DFT results

Q: What does DFT (r2SCAN) give for Au5SiSb (P4/mmm)?
A: The resistivity from phonons at 300 K (in the basal plane) is 20.91 μΩ cm, the resistivity from phonons at 300 K (along c) is 51.30 μΩ cm, the electron-phonon coupling constant λ is 0.612 and the electrons' mean free path at 300 K is 6.419 nm.

Task: estimate the DFT-PBEsol result for Au<sub>4</sub>Cr (I4/m) (remark: not the ground state).
Answer: lowest optical phonon at the zone centre (negative if imaginary) 73.11 cm⁻¹

Task: estimate the hybrid DFT (HSE06) result for NbP2 (C2/m) (-0.5% biaxial strain in the (001) plane).
Answer: volume 15.6 Å³ per atom

Task: estimate the DFT-PBEsol result for CGaOSc (R-3m).
Answer: volume 11.8 Å³ per atom